PET-OMat-S (machine-learned potential) run on Sr2HfTiO6 (P4/mmm, #123), P4/mmm site ordering, fraction of unlike pairs = 67% finished: energy relative to the Fm-3m order = 8.290 meV/atom
PBEsol run on BaCaTi2O6 (P4/mmm), P4/mmm order with 67% unlike pairs finished: energy relative to the Fm-3m order = -7.074 meV/atom
vdW-DF-C09 run on Cs2ScAgCl6 (P4/mmm, #123), P4/mmm site ordering, fraction of unlike pairs = 67% finished: energy relative to the Fm-3m order = 24.80 meV/atom